Computed values

When AlMe2Cl adsorbed on α-cristobalite SiO2(101) with 2.4 OSiMe3 and 2.4 OH per nm² (coverage 0.61 per nm², intact) is calculated with r2SCAN+rVV10 (remark: distant slab atoms move, so it may depend on the cell's size; one of several forms of this termination), the slab deformation energy is 0.44 eV, the deformation energy of the adsorbate is 0.31 eV, the adsorbate-surface interaction energy E_int at the adsorbed geometry is -1.97 eV and the non-local van der Waals contribution to the adsorption energy is -0.53 eV.
We ran r2SCAN+rVV10 on CF3I adsorbed on hydroxylated α-Al2O3(0001), with 15.3 bridging OH per nm² (coverage 0.73 per nm², intact) and found that its slab deformation energy is 0.04 eV, its deformation energy of the adsorbate is 0.01 eV, its adsorbate-surface interaction energy E_int at the adsorbed geometry is -0.61 eV, its non-local van der Waals contribution to the adsorption energy is -0.21 eV, its ΔZPVE upon adsorption is 0.01 eV and its ω_max of the adsorbate (harmonic) is 1135 cm^-1.
When NH adsorbed on hydroxylated monoclinic ZrO2(-111), with 4.5 bridging OH per nm² (coverage 0.75 per nm², intact) is calculated with r2SCAN+rVV10, the slab deformation energy is 0.64 eV, the deformation energy of the adsorbate is 0.01 eV, the adsorbate-surface interaction energy E_int at the adsorbed geometry is -2.76 eV, the non-local van der Waals contribution to the adsorption energy is -0.14 eV, the ΔZPVE upon adsorption is 0.23 eV and the ω_max of the adsorbate (harmonic) is 3450 cm^-1.
We ran r2SCAN+rVV10 on GaMe3 adsorbed on bare β-Ga2O3(010) (coverage 0.73 per nm², intact) (remark: the surface is metastable, as it has a lower form; at best metastable, as a reacted form is lower in r2SCAN+rVV10) and found that its slab deformation energy is 0.23 eV, its deformation energy of the adsorbate is 0.37 eV, its adsorbate-surface interaction energy E_int at the adsorbed geometry is -2.13 eV and its non-local van der Waals contribution to the adsorption energy is -0.45 eV.
When acetylacetone (enol) adsorbed on bare TiN(100) (coverage 0.86 per nm², intact) is calculated with r2SCAN+rVV10, the slab deformation energy is 1.04 eV, the deformation energy of the adsorbate is 2.58 eV, the adsorbate-surface interaction energy E_int at the adsorbed geometry is -5.80 eV and the non-local van der Waals contribution to the adsorption energy is -0.60 eV.
When MgCp2 adsorbed on a free monolayer of MoS2, with one top S in 16 missing (coverage 0.72 per nm², intact) is calculated with r2SCAN+rVV10, the slab deformation energy is 0.00 eV, the deformation energy of the adsorbate is 0.00 eV, the adsorbate-surface interaction energy E_int at the adsorbed geometry is -0.55 eV and the non-local van der Waals contribution to the adsorption energy is -0.44 eV.
When Si(nPr)(OMe)3 adsorbed on bare Ru(0001) (coverage 0.63 per nm², intact) is calculated with r2SCAN+rVV10, the slab deformation energy is 0.07 eV, the deformation energy of the adsorbate is 0.22 eV, the adsorbate-surface interaction energy E_int at the adsorbed geometry is -2.22 eV and the non-local van der Waals contribution to the adsorption energy is -0.92 eV.
When pyridine adsorbed on Si(100)-(2×1), with one Cl on each dimer atom (coverage 0.85 per nm², intact) is calculated with r2SCAN+rVV10, the slab deformation energy is 0.00 eV, the deformation energy of the adsorbate is 0.00 eV, the adsorbate-surface interaction energy E_int at the adsorbed geometry is -0.30 eV and the non-local van der Waals contribution to the adsorption energy is -0.20 eV.
When NbCl5 adsorbed on hydroxylated anatase TiO2(001), with 4.7 terminal OH per nm² (coverage 0.78 per nm², intact) is calculated with r2SCAN+rVV10 (remark: the real surface's reconstruction is left out), the slab deformation energy is 0.40 eV, the deformation energy of the adsorbate is 0.55 eV, the adsorbate-surface interaction energy E_int at the adsorbed geometry is -2.38 eV, the non-local van der Waals contribution to the adsorption energy is -0.45 eV, the ΔZPVE upon adsorption is 0.02 eV and the ω_max of the adsorbate (harmonic) is 409 cm^-1.
When Cl2 on the chlorinated (-111) surface of monoclinic HfO2, carrying 2.3 terminal and 6.9 bridging Cl per nm² (coverage 0.76 per nm², intact) is calculated with r2SCAN+rVV10, the slab deformation energy is 0.02 eV, the deformation energy of the adsorbate is 0.01 eV, the adsorbate-surface interaction energy E_int at the adsorbed geometry is -0.35 eV, the non-local van der Waals contribution to the adsorption energy is -0.17 eV, the ΔZPVE upon adsorption is 0.02 eV and the ω_max of the adsorbate (harmonic) is 499 cm^-1.
When COS adsorbed on bare Co(0001) (coverage 1.19 per nm², intact) is calculated with r2SCAN+rVV10 (remark: at best metastable, as a reacted form is lower in r2SCAN+rVV10), the slab deformation energy is 0.07 eV, the deformation energy of the adsorbate is 0.02 eV, the adsorbate-surface interaction energy E_int at the adsorbed geometry is -0.60 eV, the non-local van der Waals contribution to the adsorption energy is -0.26 eV, the ΔZPVE upon adsorption is 0.00 eV and the ω_max of the adsorbate (harmonic) is 2071 cm^-1.
When HfCp(NMe2)3 adsorbed on bare C54-TiSi2(001) (coverage 0.64 per nm², intact) is calculated with r2SCAN+rVV10 (remark: partly dissociated, with a bond stretched by over 18%; the thin slab distorts; the surface is metastable, as it has a lower form), the slab deformation energy is 0.74 eV, the deformation energy of the adsorbate is 4.20 eV, the adsorbate-surface interaction energy E_int at the adsorbed geometry is -6.74 eV and the non-local van der Waals contribution to the adsorption energy is -1.10 eV.